Computed values

| Compound | Symmetry | System | Theory | Remark | Electronic dielectric constant | measured |
|---|---|---|---|---|---|---|
| TbPO4 | I41/amd | on the r2SCAN+rVV10 structure | DFT (r2SCAN) | - | 3.14 | - |
| rock-salt CaO | - | on the r2SCAN structure | r²SCAN with independent particles and HSE06's gap | - | 3.30 | electronic permittivity 3.28 (square of refractive index, labelled sodium D line) |
| ZrSe3 | P21/m | on the r2SCAN+rVV10 structure | DFT-PBEsol | on the structure from r²SCAN+rVV10 | 11.2 | - |
| beryllonite (NaBePO4) | - | - | hybrid DFT (HSE06) | - | 2.38 | - |
| CaF2 | Fm-3m, no. 225 | - | DFT (LDA) | - | 2.37 | electronic permittivity 2.06 |
| distorted inverse spinel LiCuVO4 | - | on the r2SCAN+rVV10 structure | hybrid DFT (HSE06) | on the structure from r²SCAN+rVV10 | 4.28 | - |
| kotoite-type Mg3(BO3)2 | - | - | hybrid DFT (HSE06) | - | 2.70 | - |
| KIO4 | I4_1/a, no. 88 | - | revPBE | - | 2.41 | - |
| zircon-type YVO4 | - | - | PBE+U | - | 4.20 | - |
| T′-Nd2CuO4 | - | on the r2SCAN structure | r²SCAN with independent particles and r²SCAN's gap | - | 7.30 | - |
| M-fergusonite SmNbO4 | - | - | PBE0 | - | 4.18 | - |
| BaCuB2O5 | C2, no. 5 | - | PBEsol+U | on the crystal relaxed again in that | 3.23 | - |